Within DFT-PBEsol, Si_Ge in Ni₉ScGe₂ (P4/mmm) (1 in 8) is found to have a density of states within about 0.4 eV of the Fermi level of 0.790 states/eV per atom.
Nb6CuP2 (P-62m) was studied in DFT-PBEsol, where its density of states within about 0.4 eV of the Fermi level equals 0.755 states/eV per atom, its shear modulus (Hill average) equals 54.70 GPa, its Young's modulus (Hill average) equals 150.9 GPa, its elastic constant C11 equals 271.2 GPa, its elastic constant C12 equals 218.7 GPa and its elastic constant C13 equals 149.9 GPa.
Mg_Cr (12-fold site) in A15 chromium (12.5% Mg) was studied in DFT-HSE06, where its density of states within about 0.4 eV of the Fermi level equals 0.339 states/eV per atom.
Si_Ga in Heusler Ga₂IrLi (1 in 16) was studied in vdW-DF-C09, where its density of states within about 0.4 eV of the Fermi level equals 0.402 states/eV per atom.
Cd_In (site 2 of 2) in In₃Pt₁₂Zr (P4/mmm) (1 in 6) was studied in DFT-r2SCAN, where its density of states within about 0.4 eV of the Fermi level equals 0.595 states/eV per atom.
Al_Mg in Cu₂MgCa₂ (P3̄m1) (1 in 6) was studied in DFT-r2SCAN, where its density of states within about 0.4 eV of the Fermi level equals 0.627 states/eV per atom.
Pt₂Hf₂Sc (P4/mbm) was studied in DFT-r2SCAN, where its density of states within about 0.4 eV of the Fermi level equals 0.864 states/eV per atom.
Zr_Pd[0] in In₂PdZr (P4/mmm) (32-atom cell) was studied in DFT-PBEsol, where its density of states within about 0.4 eV of the Fermi level equals 0.501 states/eV per atom.
TaVGe (P6̄2m) was studied in DFT-r2SCAN, where its density of states within about 0.4 eV of the Fermi level equals 0.359 states/eV per atom, its spin polarisation near the Fermi level equals -16.89 % and its largest spin moment on one atom equals 1.393 μB.
Within DFT-r2SCAN, SrPt4Ge12 (Im-3) is found to have a density of states within about 0.4 eV of the Fermi level of 0.470 states/eV per atom.
Within r²SCAN+SOC, Si_Al (next to 4 N) in Al₅N₄As (Cm) (1 in 15) is found to have a density of states within about 0.4 eV of the Fermi level of 0.073 states/eV per atom.
Ni_Co (8-fold site) in Ga₃Co₄Fe (R3̄m) (1 in 16) was studied in DFT-r2SCAN, where its density of states within about 0.4 eV of the Fermi level equals 0.516 states/eV per atom, its spin polarisation near the Fermi level equals -12.89 %, its net spin moment of the cell equals 25.37 μB and its largest spin moment on one atom equals 3.027 μB.
A neutral Ti-on-Co antisite (next to 8 Co, 3 Nb and 1 Ti) in TiTaNb2Co12 (R3m) (48-atom cell) was studied in DFT-PBEsol, where its density of states within about 0.4 eV of the Fermi level equals 1.109 states/eV per atom.
Within DFT-HSE06, Mn_Al in Al₂Pd (Fm3̄m) (1 in 32) (remark: doubtful) is found to have a density of states within about 0.4 eV of the Fermi level of 0.296 states/eV per atom.
NiPdCoFe₃ (Pm) was studied in DFT-PBEsol, where its density of states within about 0.4 eV of the Fermi level equals 1.051 states/eV per atom, its spin polarisation near the Fermi level equals -34.32 % and its largest spin moment on one atom equals 2.738 μB.
Nb4Cr3 (P6/mmm) was studied in MS-B86bl, where its density of states within about 0.4 eV of the Fermi level equals 0.982 states/eV per atom.
Mo₂V₃NbSi₂ (Pmm2) was studied in optB88-vdW, where its density of states within about 0.4 eV of the Fermi level equals 0.811 states/eV per atom.
Within optPBE-vdW, Co₇V₃ (C2/m) is found to have a density of states within about 0.4 eV of the Fermi level of 1.024 states/eV per atom.
Within r²SCAN+SOC, Bi₄Pt₂Rh (C2/m) is found to have a density of states within about 0.4 eV of the Fermi level of 0.497 states/eV per atom.
V_Mn[0] in CoMnNbHf (F4̄3m) (32-atom cell) was studied in DFT-PBEsol, where its density of states within about 0.4 eV of the Fermi level equals 0.785 states/eV per atom, its spin polarisation near the Fermi level equals 22.11 %, its net spin moment of the cell equals 7.114 μB and its largest spin moment on one atom equals 1.096 μB.
Within DFT (LDA), Au_Ni[0] in Bi₂NiAu (P3̄m1) (36-atom cell) (remark: doubtful) is found to have a density of states within about 0.4 eV of the Fermi level of 0.475 states/eV per atom.
Pt₃RhLa₂Si₄ (P4̄m2) was studied in DFT-r2SCAN (remark: doubtful: the average over energy may be far from the value at the Fermi level itself, and can even change the other way), where its density of states within about 0.4 eV of the Fermi level equals 0.486 states/eV per atom.
Within EV93, Pb₃ZnSe₄ (Pm3̄m) is found to have a density of states within about 0.4 eV of the Fermi level of 0.191 states/eV per atom.
YMg₅ (R32) was studied in DFT (LDA), where its density of states within about 0.4 eV of the Fermi level equals 0.585 states/eV per atom.